Simulation summary

crystal; space group; system; functional; formation energy per atom [eV per atom]; experiment
ZrAu; P4/mmm, tetragonal; -; r²SCAN+rVV10; -0.52; -
CsC8; P6/mmm, hexagonal; -; DFT (r2SCAN); -0.08; CsC8 (phase not stated): formation enthalpy -83.2 kJ/mol
Ag2GaTe3; Cc, monoclinic; -; r²SCAN+rVV10; -0.17; -
monoclinic PbSeO4; -; -; r²SCAN+rVV10; -1.09; formation enthalpy -609.2 kJ/mol, or -1.052 eV/atom (298 K)
Hg6Cd30O35Cl; Pm, monoclinic; spin-restricted; DFT (r2SCAN); -1.07; -
Sc3ZrN3; I-43m, cubic; -; DFT (r2SCAN); -1.83; -
Ba3Pt4Bi4; Immm; -; DFT (r2SCAN); -0.75; -
HfZr2C3; P-3m1, trigonal; -; DFT (r2SCAN); -1.03; -
Mg2HfIn3; Cmmm; -; r²SCAN+rVV10; -0.20; -
delta-BiB3O6; -; -; DFT (r2SCAN); -2.31; -
PbZn7Ga16Ge8N32; I-42m, tetragonal; -; r²SCANh; -0.44; -
Sr2Cu2MgO2S2; I4/mmm; -; hybrid DFT (HSE06); -1.84; -
La3SbSe6; Cmc21, orthorhombic; -; r²SCAN+rVV10; -1.78; -
Th2CH2; P-3m1, trigonal; -; DFT (r2SCAN); -0.63; -
SrNi4P3; P4/mmm, tetragonal; -; DFT (r2SCAN); -0.73; -
Ba2Pd3P3; Immm, orthorhombic; -; DFT (r2SCAN); -0.94; -
BeP2; C2/c, monoclinic; -; DFT (r2SCAN); -0.40; -
V4GaSnC2; P-6m2; -; DFT (r2SCAN); -0.46; -
NiMo6Te8; P1; -; r²SCAN+rVV10; -0.28; -
BaPd5; P6/mmm, hexagonal; -; DFT (r2SCAN); -0.36; -
ZnNiGeO4; Pnma, orthorhombic; -; hybrid DFT (HSE06); -1.59; -
LiBaAs; P-6m2; -; r²SCAN+rVV10; -1.15; -
ErBi2O4Cl; P4/mmm; -; hybrid DFT (HSE06); -2.08; -
Sc5HfN4; C2/m, monoclinic; -; r²SCAN+rVV10; -1.77; -
Ba4Rh; Cmmm, orthorhombic; -; r²SCAN+rVV10; -0.17; -
CaAg2SiS4; I222; -; hybrid DFT (HSE06); -0.92; -
alpha-AlF3; R-3c, rhombohedral; spin-restricted; DFT (r2SCAN); -3.87; AlF3 (R-3c): formation enthalpy -356 kcal/mol, or -3.859 eV/atom (298 K)
Mo4Cr5; I4/mmm, tetragonal; -; DFT (r2SCAN); 0.12; -
Sc8As4Se3; C2/m; -; DFT (r2SCAN); -1.58; -
TiVGeC; P-3m1, trigonal; -; DFT (r2SCAN); -0.71; -
Be2SnGeP4; I-4, tetragonal; -; hybrid DFT (HSE06); -0.31; -
PbZrO4; P2/c, monoclinic; -; DFT (r2SCAN); -2.32; -